Computed values

With r²SCAN+rVV10, we obtain for an unsupported (111) nanosheet comprising 5 cationic layers of m-ZrO2 (P21/c) (after replacement of 2 O with 2 NH per 49 Å² on each of the two surfaces) (remark: not checked against measurements) a layer-averaged cation Bader charge (cation layer 1 from the surface, mean of top and bottom) of 2.59 e, a layer-averaged cation Bader charge (cation layer 2 from the surface, mean of top and bottom) of 2.66 e and a layer-averaged cation Bader charge (cation layer 3 from the surface, mean of top and bottom) of 2.67 e.
Calculations on a slab model of the tetragonal HfO2 (101) surface (P42/nmc, free-standing, 5 cation layers) (indices based on a 3.6 × 3.6 × 5.2 Å unit cell, +1.5% in-plane biaxial strain, no adsorbates) with r²SCAN+rVV10 (remark: not checked against measurements; it may have no barrier to the lower form; only metastable) yield a layer-averaged cation Bader charge (cation layer 1 from the surface, mean of top and bottom) of 2.64 e, a layer-averaged cation Bader charge (cation layer 2 from the surface, mean of top and bottom) of 2.67 e and a layer-averaged cation Bader charge (cation layer 3 from the surface, mean of top and bottom) of 2.67 e.
Calculations on a free-standing (110) film of 8 cation layers cut from polar orthorhombic (Pca21) Hf0.5Zr0.5O2 (polar axis c, Hf and Zr in alternate planes, with 3 HCl taken up on each face per 37 Å² cell) with r²SCAN+rVV10 (remark: not checked against measurements) yield a layer-averaged cation Bader charge (cation layer 1 from the surface, mean of top and bottom) of 2.63 e, a layer-averaged cation Bader charge (cation layer 2 from the surface, mean of top and bottom) of 2.65 e, a layer-averaged cation Bader charge (cation layer 3 from the surface, mean of top and bottom) of 2.67 e and a layer-averaged cation Bader charge (cation layer 4 from the surface, mean of top and bottom) of 2.67 e.